Simulation summary

According to r²SCAN+rVV10//rev-vdW-DF2, adsorbed CH<sub>2</sub>NH on Al/Co-terminated CoAl(110) (remark: the same calculation in rev-vdW-DF2 missed its lab check on binding energies; the slab's lower magnetic state isn't used) has an adsorption Gibbs free energy ΔG<sub>ads</sub>(T, p) at T = 200 °C and p = 10 Pa, harmonic approximation of -1.05 eV, an adsorption Gibbs free energy ΔG<sub>ads</sub>(T, p) at T = 300 °C and p = 10 Pa, harmonic approximation of -0.77 eV and an adsorption Gibbs free energy ΔG<sub>ads</sub>(T, p) at T = 400 °C and p = 10 Pa, harmonic approximation of -0.50 eV.
According to rev-vdW-DF2, AlClF<sub>2</sub> adsorbate on Al<sub>3</sub>Ta(110), Al-terminated (remark: this method missed its lab check on binding energies) has an adsorption Gibbs free energy ΔG<sub>ads</sub>(T, p) at T = 200 °C and p = 10 Pa, harmonic approximation of -1.12 eV, an adsorption Gibbs free energy ΔG<sub>ads</sub>(T, p) at T = 300 °C and p = 10 Pa, harmonic approximation of -0.85 eV and an adsorption Gibbs free energy ΔG<sub>ads</sub>(T, p) at T = 400 °C and p = 10 Pa, harmonic approximation of -0.59 eV.
According to rev-vdW-DF2, W(110) with adsorbed SiF<sub>2</sub> (remark: this method missed its lab check on binding energies) has an adsorption Gibbs free energy ΔG<sub>ads</sub>(T, p) at T = 200 °C and p = 10 Pa, harmonic approximation of -1.20 eV, an adsorption Gibbs free energy ΔG<sub>ads</sub>(T, p) at T = 300 °C and p = 10 Pa, harmonic approximation of -0.95 eV and an adsorption Gibbs free energy ΔG<sub>ads</sub>(T, p) at T = 400 °C and p = 10 Pa, harmonic approximation of -0.70 eV.
According to optB88-vdW//rev-vdW-DF2, AlCl3 adsorbed on Rh(211) (remark: the same calculation in rev-vdW-DF2 missed its lab check on binding energies; some starts fell apart, so it may be short-lived) has an adsorption Gibbs free energy ΔG<sub>ads</sub>(T, p) at T = 200 °C and p = 10 Pa, harmonic approximation of -1.68 eV, an adsorption Gibbs free energy ΔG<sub>ads</sub>(T, p) at T = 300 °C and p = 10 Pa, harmonic approximation of -1.43 eV and an adsorption Gibbs free energy ΔG<sub>ads</sub>(T, p) at T = 400 °C and p = 10 Pa, harmonic approximation of -1.18 eV.